According to r2SCAN+rVV10 + transition-state theory with a kT/h prefactor, a normal near-interfacial Si-Si bond in a nitrided-SiO$_2$-on-Si structure ((001) orientation) (1.2 Å into the Si from interface 1, total charge 0, reaction: Si-Si + H2 → Si-H + H-Si) (remark: one path at one site in one model; not checked against measurements) has a log10 k$_f$ (k$_f$ in s⁻¹, ZPE-corrected) at 125 °C of -14.3, a log10 k$_f$ (k$_f$ in s⁻¹, ZPE-corrected) at 400 °C of -3.0, a decadic logarithm of the ZPVE-corrected rate constant of the reverse reaction in s⁻¹ at 125 °C of -0.5 and a decadic logarithm of the ZPVE-corrected rate constant of the reverse reaction in s⁻¹ at 400 °C of 5.2. According to harmonic transition-state theory on rev-vdW-DF2, the reaction of adsorbed Al(CH$_3$)$_2$ with adsorbed MoOCl$_4$ to form adsorbed Al(CH$_3$)$_2$Cl and MoOCl$_3$ on Mo(110) (remark: this method missed its lab check on barriers; the path may rise further; only an estimate, as no saddle converged; further bonds break past the saddle) has a log10 of the forward reaction rate per site in s⁻¹ at unit coverages and 200 °C of 7.9, a log10 of the forward reaction rate per site in s⁻¹ at unit coverages and 300 °C of 8.6, a log10 of the forward reaction rate per site in s⁻¹ at unit coverages and 400 °C of 9.1 and a log10 of the backward rate constant in site⁻¹ s⁻¹ at 300 °C and unit coverages of 4.2. According to rev-vdW-DF2 on r2SCAN+rVV10 geometries, the reaction B-O + H2 → B-H + H-O of one molecule with one B-O bond in B- and P-doped silica glass with B:P:Si = 3:2:14 (simulated as Si$_{28}$B$_6$P$_4$O$_{75}$) (for one 1.35 Å bond taken as typical, with O (linking 1 B and 1 Si at 149°) displaced from the attacked B (3-fold coordinated by O)) (remark: the same calculation in r2SCAN+rVV10 missed its lab check on reaction energies; the glass is a bond-switching model; the attacked bond doesn't fully break) has an energy change on reaction, starting from the free gas and the gas-free glass (negative when favoured) of 0.72 eV. At the r2SCAN+rVV10 level, wurtzite GaN doped with 33.3% Gd on the cation sites (film orientation (0001), -3% biaxial strain, Ga$_{32}$Gd$_{16}$N$_{48}$ simulation cell, one quasi-random structure) (remark: not checked against measurements) shows a piezoelectrically stiffened longitudinal sound velocity along the c axis of 6.19 km s⁻¹. At the r²SCAN level, the Σ59 (553)[1-10] symmetric tilt grain boundary in diamond-cubic Si (remark: not checked against measurements; may depend on the cell's size) shows an ideal work of separation referenced to relaxed pristine surfaces of 2.91 J/m^2. At the r²SCAN level, an In atom (bonded to 5 O; 3.56 Å from the defect) at interstitial H (charge -1; as H on metal; nearest metals Zn at 1.6 Å, Zn at 1.7 Å, Ga at 3.0 Å, In at 3.1 Å and Zn at 3.1 Å) in amorphous InGaZnO4 of low density (5.24 g/cm³) (remark: not checked against measurements; a learned potential made the glass; usually not the lowest form at this charge; includes a lasting rearrangement of the glass; without the cell's charged background, about 0.2 eV higher per unit of positive charge; with the core hole its sign may differ) shows an initial-state In 1s binding energy relative to the average for indium in the defect-free film of -0.75 eV and a defect-induced initial-state shift in the In 1s binding energy of the same atom of -0.18 eV. At the CCSD(T)//ωB97X-D3(BJ) level, the gas-phase dissociation RuFCl2 → RuCl2 + F (remark: not checked against measurements) shows an energy required to break the bond at T = 0 K of 3.26 eV. At the ωB97M(2)//PBE0-D3(BJ) level, the gas-phase reaction CH3NC(CH3)NCO → CH3NC(CH3)N + CO (remark: not checked against measurements; a species has a lower, rearranged form) shows a ΔH$_r$(T = 298 K) of 311.6 kJ mol⁻¹. According to HSE, a Li-for-Cu substitution (Li$_\text{Cu}$) in cuprite (Cu$_2$O) (chemical potentials referenced to the elemental phases) (remark: not checked against measurements) has a defect formation energy E^f for a mid-gap Fermi level of -2.01 eV, a defect charge state q (E$_F$ at midgap) of 0.00 e and a formation energy (charge 0, Fermi level at VBM) of -2.01 eV. According to r²SCAN, C on Ga's site at the Ga core of the 90° Shockley partial in GaAs in F-43m (Burgers vector 1/6⟨112⟩, line along ⟨110⟩, glide plane (111), core structure: glide set, with the double-period reconstruction, one defect per 16.0 Å of line) (remark: this method missed its lab check in Si; includes the potential of a charged line, which depends on the cell) has an E$_b$ to the dislocation (E$_b$ > 0 attractive), E$_F$ − E$_{VBM}$ = 0.21 eV of 1.23 eV and an E$_b$ to the dislocation (E$_b$ > 0 attractive), E$_F$ − E$_{VBM}$ = 0.82 eV of 1.23 eV. At the LDA on r2SCAN+rVV10 geometries level, a slab model of the tetragonal HfO$_2$ (101) surface (P42/nmc, free-standing, 5 cation layers) (planes indexed using lattice constants 3.6, 3.6, 5.2 Å, after adsorption of 1 HCl on each face of the 45 Å² cell) (remark: not checked against measurements) shows a γ$_{surf}$ (mean of both faces, relative to the crystal and free HCl at 0 K) of 0.66 J/m^2, a relative energy ΔE taking the bulk m-phase (P21/c) and isolated HCl at 0 K as zero of 299.3 meV per cation, a polymorph energy of the bulk from which the slab was cut, measured from the monoclinic (P21/c) bulk of 114.6 meV per cation and a mean HCl uptake energy per molecule, relative to the adsorbate-free film (negative if downhill) of -2.275 eV. According to r2SCAN on r2SCAN+rVV10 geometries, a C atom (in C5H7O2; bonded to O and 2 C, and to N of the surface) of reacted acetylacetone (enol) (split into C5H7O2 (on Al and N) and H (on N)) on bare AlN(10-10) (coverage 1.08 per nm²) (remark: other products may be lower) has a ground-state Bader charge of C of 0.83 e, a final-state Bader charge of C, including the core-hole charge of -0.24 e and a number of electrons gained by the adsorbate on core-hole formation from Bader analysis, which overestimates the charge transfer of 0.56.